Within v2-sregTM, the (11-20) surface of BaCuBi (space group P-6m2) (11.6 Å film) is found to have an E$_{vac}$ − E$_{VBM}$ of 3.29 eV. Within LAK, a nanosheet of Sb4SSeTe4 (space group Cm) (2 layers) (remark: doubtful) is found to have an E$_{vac}$ − E$_{VBM}$ of 4.22 eV. Within HSE06, a (100)-oriented surface of Mg$_2$HgZnSe$_4$ (space group I-42m) (film thickness 8.9 Å) is found to have an E$_{vac}$ − E$_{VBM}$ of 5.99 eV. A (010)-oriented surface of Rb$_2$TiBr$_4$I$_2$ (space group C2/m) (film thickness 3.7 Å) was studied in HSE06, where its E$_{vac}$ − E$_{VBM}$ equals 6.69 eV. Within WC, a (010)-oriented surface of zinc tungstate (ZnWO$_4$) (space group P2$_1$/c) (film thickness 7.0 Å) is found to have an E$_{vac}$ − E$_{VBM}$ of 7.14 eV. Within BLYP+D3(BJ), a (100)-oriented surface of CsMgBi (space group P4/nmm) (film thickness 7.5 Å) is found to have an E$_{vac}$ − E$_{VBM}$ of 2.59 eV. Within HISS, a (11-20)-oriented surface of HgZn$_2$Se$_2$Te (space group P3m1) (film thickness 6.3 Å) is found to have an E$_{vac}$ − E$_{VBM}$ of 6.24 eV. Within HSE06, an atomically thin sheet of PbBi$_2$Po$_4$ (space group R-3m) (layer count 1) is found to have an E$_{vac}$ − E$_{VBM}$ of 5.13 eV. Within TASK, a (11-20)-oriented surface of CaAlSiH (space group P3m1) (film thickness 6.2 Å) is found to have an E$_{vac}$ − E$_{VBM}$ of 4.26 eV. Within PBEsol, an atomically thin sheet of ordered PtS$_{0.5}$Se$_{1.5}$ (remark: doubtful) is found to have an E$_{vac}$ − E$_{VBM}$ of 5.94 eV. Within LDA, a (010)-oriented surface of InSb$_3$Se$_6$ (space group P2$_1$/m) (film thickness 8.2 Å) is found to have an E$_{vac}$ − E$_{VBM}$ of 5.24 eV. The (010) surface of Rb2HOBr (space group P21/m) (8.8 Å film) was studied in HISS, where its E$_{vac}$ − E$_{VBM}$ equals 6.45 eV.